Cd3Bi2S2Cl8 (C2/m) was studied in r2SCAN+D3(BJ), where its cell volume per atom equals 26.0 Å³/atom.

Li2VNbO6 (Amm2) (on the lattice of Li2TaNbO6) was studied in PBEsol, where its calculated smallest valence-to-conduction band gap at the same k-point equals 2.215 eV.